First-principles data

With HSE, we obtain for CuAl$_{2}$S$_{3}$I [No. 8] (remark: doubtful) a CBM effective mass of 0.51 m0. Calculations on KTlO [No. 12] (+1.6% uniaxial deformation along [100], cell otherwise fixed) with N12 yield a CBM effective mass of 0.42 m0. Calculations on C$_{4}$O$_{2}$Se$_{4}$ [No. 14] (in the C$_{4}$O$_{2}$S$_{4}$ lattice) with HSE06+D3 yield a CBM effective mass of 2.51 m0. Calculations on PbBeZn2S4 [P3m1] with GGA-PBEsol (remark: doubtful: the gap is so narrow that the bands may be inverted) yield a CBM effective mass of 1.12 m0. With HSE, we obtain for Cs$_{2}$KHSe$_{2}$O$_{8}$ [No. 12] a CBM effective mass of 0.51 m0. With r²SCAN, we obtain for inverse spinel Mg$_{2}$TiO$_{4}$ [No. 74] a CBM effective mass of 1.54 m0. With TPSS, we obtain for Li$_{3}$SO$_{4}$F [No. 215] a CBM effective mass of 0.68 m0. Calculations on AcLaTl$_{2}$Te$_{3}$Se [No. 12] (Cm ordering, 42% unlike pairs) with r²SCAN yield a CBM effective mass of 0.77 m0.